Calculated properties

* Zr4AgZn [P4/mmm], on the lattice of Ti4AgZn: PBEsol resistivity times mean free path, ρλ (along c) 15.23 10⁻¹⁶ Ω m²
* ZnHg3Te4 [P-43m]: r²SCAN50 theoretical smallest direct gap 2.587 eV